Computed values

4H polytype of SiC (P6₃mc) with gallium substituted for 2.78% of its carbon atoms (1.3×10²¹ dopants per cm³), ordered array of neutral impurities on hexagonal (h) sites, 4 nearest-neighbor Si, pure host's r2SCAN lattice, local symmetry 3m, spin-orbit coupling neglected / TASK on r2SCAN geometries (remark: not checked against measurements; another form is close in energy, and other methods may prefer it; the valence band edge is ill-defined) / computed mean energy of the second-lowest majority-spin impurity band in the gap (above the valence band edge) 0.77 eV / computed bottom of the second-lowest majority-spin impurity band in the gap (above the valence band edge) 0.62 eV / computed top of the second-lowest majority-spin impurity band in the gap (above the valence band edge) 1.37 eV / filling of the second-lowest majority-spin impurity band in the gap 99 % / share on Ga of the second-lowest majority-spin impurity band in the gap 30 % / site-projected weight on the neighbors of Ga (second in-gap impurity band from the bottom, majority spin) 24 %
zinc-blende SiC (3C, F-43m) with 3.12% In substitution on the C sublattice (1.5×10²¹ dopants/cm³), non-SOC calculation, ordered array of neutral impurities, host at its undoped r2SCAN lattice constants / LAK on r2SCAN geometries (remark: not checked against measurements) / computed mean energy of the second-lowest majority-spin impurity band in the gap (above the valence band edge) 1.70 eV / computed bottom of the second-lowest majority-spin impurity band in the gap (above the valence band edge) 1.58 eV / computed top of the second-lowest majority-spin impurity band in the gap (above the valence band edge) 1.91 eV / filling of the second-lowest majority-spin impurity band in the gap 100 % / share on In of the second-lowest majority-spin impurity band in the gap 31 % / site-projected weight on the neighbors of In (second in-gap impurity band from the bottom, majority spin) 25 %
4H-SiC (P63mc) with In on 2.78% of the C sites (1.3×10²¹ cm⁻³), periodic array of neutral dopants, site beside 4 Si (hexagonal), at the undoped r2SCAN lattice, site symmetry 3m, no spin-orbit coupling / r²SCAN (remark: not checked against measurements; another form is close in energy, and other methods may prefer it) / computed mean energy of the second-lowest majority-spin impurity band in the gap (above the valence band edge) 1.40 eV / computed bottom of the second-lowest majority-spin impurity band in the gap (above the valence band edge) 1.21 eV / computed top of the second-lowest majority-spin impurity band in the gap (above the valence band edge) 2.06 eV / filling of the second-lowest majority-spin impurity band in the gap 97 % / share on In of the second-lowest majority-spin impurity band in the gap 31 % / site-projected weight on the neighbors of In (second in-gap impurity band from the bottom, majority spin) 25 %
SnO2 (P42/mnm) at a substitutional Mo doping level of 5.7×10²⁰/cm³ (2.08% of Sn positions), non-SOC calculation, ordered array of neutral impurities, host at its undoped r2SCAN lattice constants / LAK on r2SCAN geometries (remark: not checked against measurements) / computed mean energy of the second-lowest majority-spin impurity band in the gap (above the valence band edge) 2.14 eV / computed bottom of the second-lowest majority-spin impurity band in the gap (above the valence band edge) 2.14 eV / computed top of the second-lowest majority-spin impurity band in the gap (above the valence band edge) 2.14 eV / filling of the second-lowest majority-spin impurity band in the gap 97 % / share on Mo of the second-lowest majority-spin impurity band in the gap 71 % / site-projected weight on the neighbors of Mo (second in-gap impurity band from the bottom, majority spin) 19 %